Crystal & Space group & System & Method & Softest optical mode frequency at q = 0 (negative if unstable) [1/cm] \\
\hline
HfSiC2 & P63mc & - & DFT (PBE) & 47.25 \\
indium aluminum oxide InAlO$_{3}$ & R3m & -1.5% (10-10) biaxial strain & DFT (PBE) & 179.3 \\